{"compound": "Ba1 P2", "space_group": "P6/mmm", "method": "SCAN", "remark": "doubtful: it includes the strain energy of another functional's geometry", "formation energy [eV/atom]": -0.71}
{"compound": "Ag1 F4 Y1", "space_group": "R-3m", "method": "revTPSS", "calculated band gap [eV]": 2.31}
{"compound": "PtO2", "system": "sheet, two layers, turned 180°, O over O", "method": "DFT (PBE)", "ionisation energy [eV]": 6.89}
{"compound": "C1 Hf1 N1 Zr1", "space_group": "P-6m2", "system": "superlattice, 4/4 stacking", "method": "DFT (PBE)", "mean atomic volume [A^3/atom]": 12.4}